1. ordered Ta$_{0.25}$Nb$_{0.75}$O$_{2}$ (C2/m), pressurized to 5 GPa: MACE-MPA-0 (machine-learned potential) cell volume per atom 11.9 A^3/atom
2. PdAg$_{2}$Cu$_{3}$Sn$_{2}$ (Pm), -2.4% uniaxial deformation along [100]: DFT (PBE) cell parameter a 4.940 angstrom, lattice parameter b 4.630 angstrom, lattice parameter c 5.744 angstrom, mass per unit volume 9.482 g/cm³, average distance from each atom to its closest neighbor 2.760 angstrom, d$_{min}$(Pd–first shell) 2.781 angstrom
3. InGaAlSb$_{3}$ (P3m1), +3.6% uniaxial deformation along [11-20]: DFT (PBEsol) ⟨ε$_{⊥}$⟩ -1.008 %
4. Ni$_{6}$SiTe$_{2}$ (I4mm): DFT (PBEsol) density of electronic states g(E) within roughly 0.2 eV on either side of the Fermi level 0.582 states/eV per atom